According to r²SCAN+rVV10, tetragonal Zr2MnFeIr2Al2 in P-4m2 (remark: doubtful) has a compression modulus of 173 GPa. At the GGA-PBEsol level, Eu2PtCuAl4 in Amm2 shows a compression modulus of 66 GPa.